DFT results

Q: What does ωB97M-V//r2SCAN+rVV10 give for the reaction Hf(NEtMe)4 → HfC12H32N4(H)* (in which the surface's O-H bond parts, with what it took from the surface in brackets; Hf(NEtMe)4 = tetrakis(ethylmethylamido)hafnium) on a-HfO2 with an OH site density of 6.7 sites/nm² (1.19 nm² supercell) (remark: not checked against measurements; one patch of a glass that a learned potential made)?
A: The reaction energy (from the separated reactants to the adsorbed products) is -3.07 eV.